Calculated properties

[r2SCAN+rVV10] Cs3ICl2 in P-3m1: mean atoms-in-molecules (AIM) charge on Cs = 0.84 e, mean atoms-in-molecules (AIM) charge on I = -0.80 e, mean atoms-in-molecules (AIM) charge on Cl = -0.86 e
[r²SCAN] RhIrPt2 in I-4m2: mean atoms-in-molecules (AIM) charge on Rh = 0.23 e, mean atoms-in-molecules (AIM) charge on Ir = 0.07 e, mean atoms-in-molecules (AIM) charge on Pt = -0.15 e
[r²SCAN] BaIrAgIn2 in P4/mmm: mean atoms-in-molecules (AIM) charge on Ba = 1.29 e, mean atoms-in-molecules (AIM) charge on Ir = -1.22 e, mean atoms-in-molecules (AIM) charge on Ag = -0.36 e, mean atoms-in-molecules (AIM) charge on In = 0.14 e
[r²SCAN] BaNi2Ga3 in Cmcm: mean atoms-in-molecules (AIM) charge on Ba = 1.10 e, mean atoms-in-molecules (AIM) charge on Ni = -0.44 e, mean atoms-in-molecules (AIM) charge on Ga = -0.08 e
[r²SCAN] NbVNi14 in P4/mmm: mean atoms-in-molecules (AIM) charge on Nb = 1.27 e, mean atoms-in-molecules (AIM) charge on V = 1.18 e, mean atoms-in-molecules (AIM) charge on Ni = -0.17 e
[r²SCAN] Pd3B in Imm2: mean atoms-in-molecules (AIM) charge on Pd = -0.11 e, mean atoms-in-molecules (AIM) charge on B = 0.34 e
[r²SCAN] hcp Tm in P6_3/mmc: mean atoms-in-molecules (AIM) charge on Tm = 0.04 e
[r²SCAN] Mg8Au in I4/mmm: mean atoms-in-molecules (AIM) charge on Mg = 0.53 e, mean atoms-in-molecules (AIM) charge on Au = -4.27 e
[r²SCAN] Ba5Ga5Si in P-6m2: mean atoms-in-molecules (AIM) charge on Ba = 1.09 e, mean atoms-in-molecules (AIM) charge on Ga = -0.66 e, mean atoms-in-molecules (AIM) charge on Si = -2.17 e
[r²SCAN] Ba2PdAu3Sn4 in P-4m2: mean atoms-in-molecules (AIM) charge on Ba = 1.32 e, mean atoms-in-molecules (AIM) charge on Pd = -0.68 e, mean atoms-in-molecules (AIM) charge on Au = -1.02 e, mean atoms-in-molecules (AIM) charge on Sn = 0.28 e
[r2SCAN+U+rVV10] Tl2MoBr6 in I4/m: mean atoms-in-molecules (AIM) charge on Tl = 0.73 e, mean atoms-in-molecules (AIM) charge on Mo = 1.71 e, mean atoms-in-molecules (AIM) charge on Br = -0.53 e
[r²SCAN] CaMg15 in P-6m2: mean atoms-in-molecules (AIM) charge on Ca = 1.14 e, mean atoms-in-molecules (AIM) charge on Mg = -0.08 e
[r2SCAN+U] Bi6FeNb3O18 in P1: mean atoms-in-molecules (AIM) charge on Bi = 1.99 e, mean atoms-in-molecules (AIM) charge on Fe = 1.93 e, mean atoms-in-molecules (AIM) charge on Nb = 2.83 e, mean atoms-in-molecules (AIM) charge on O = -1.24 e
[r²SCAN] K3LiZn2F9 in P-3m1: mean atoms-in-molecules (AIM) charge on K = 0.90 e, mean atoms-in-molecules (AIM) charge on Li = 0.92 e, mean atoms-in-molecules (AIM) charge on Zn = 1.62 e, mean atoms-in-molecules (AIM) charge on F = -0.76 e
[r²SCAN] NbMnPd2 in P4/mmm: mean atoms-in-molecules (AIM) charge on Nb = 1.10 e, mean atoms-in-molecules (AIM) charge on Mn = 0.48 e, mean atoms-in-molecules (AIM) charge on Pd = -0.79 e
[r2SCAN+U] Cs2TlUCl6 in Pmmn: mean atoms-in-molecules (AIM) charge on Cs = 0.90 e, mean atoms-in-molecules (AIM) charge on Tl = 0.77 e, mean atoms-in-molecules (AIM) charge on U = 2.11 e, mean atoms-in-molecules (AIM) charge on Cl = -0.78 e
[r²SCAN] V2CrNi9 in P4/mmm: mean atoms-in-molecules (AIM) charge on V = 1.16 e, mean atoms-in-molecules (AIM) charge on Cr = 0.81 e, mean atoms-in-molecules (AIM) charge on Ni = -0.35 e
[r2SCAN+rVV10] C26H32N4NiO4P2S4 in P-1: mean atoms-in-molecules (AIM) charge on S = -0.94 e
[r²SCAN] Sr2PtGa4Ge3 in P-4m2: mean atoms-in-molecules (AIM) charge on Sr = 1.42 e, mean atoms-in-molecules (AIM) charge on Pt = -1.30 e, mean atoms-in-molecules (AIM) charge on Ga = 0.12 e, mean atoms-in-molecules (AIM) charge on Ge = -0.67 e
[r2SCAN+rVV10] Rb2ZrBr4F2 in C2/m: mean atoms-in-molecules (AIM) charge on Rb = 0.87 e, mean atoms-in-molecules (AIM) charge on Zr = 2.51 e, mean atoms-in-molecules (AIM) charge on Br = -0.68 e, mean atoms-in-molecules (AIM) charge on F = -0.76 e
[r2SCAN+rVV10] C11H15N3O2 in C2/c: mean atoms-in-molecules (AIM) charge on C = 0.50 e, mean atoms-in-molecules (AIM) charge on H = 0.05 e, mean atoms-in-molecules (AIM) charge on O = -1.21 e, mean atoms-in-molecules (AIM) charge on N = -1.29 e
[r²SCAN] In2Ta2NbS6 in R32: mean atoms-in-molecules (AIM) charge on In = 0.65 e, mean atoms-in-molecules (AIM) charge on Ta = 1.72 e, mean atoms-in-molecules (AIM) charge on Nb = 1.58 e, mean atoms-in-molecules (AIM) charge on S = -1.05 e
[r²SCAN] Sr3Pt4Ga2 in C2/m: mean atoms-in-molecules (AIM) charge on Sr = 1.40 e, mean atoms-in-molecules (AIM) charge on Pt = -1.25 e, mean atoms-in-molecules (AIM) charge on Ga = 0.42 e
[r2SCAN+rVV10] C10H12N2O10Zn2 in P21/c: mean atoms-in-molecules (AIM) charge on N = -1.30 e, mean atoms-in-molecules (AIM) charge on H = 0.29 e, mean atoms-in-molecules (AIM) charge on Zn = 1.42 e, mean atoms-in-molecules (AIM) charge on C = 0.89 e, mean atoms-in-molecules (AIM) charge on O = -1.27 e